{"compound": "RuCo₅Cu₂", "space_group": "P-6m2, hexagonal", "method": "r2SCAN meta-GGA", "electronic density of states near the Fermi level (within about 0.2 eV) [states/eV per atom]": 0.841, "spin polarization near the Fermi level [%]": -51.78, "largest on-site spin moment [μ_B]": 1.849}
{"compound": "Sr3Tl", "space_group": "P4/mmm", "system": "on the lattice of Sr3Al", "method": "HSE06 hybrid DFT", "remark": "doubtful", "electronic density of states near the Fermi level (within about 0.2 eV) [states/eV per atom]": 0.579, "mean carrier speed at the Fermi energy [10⁵ m/s]": 4.459}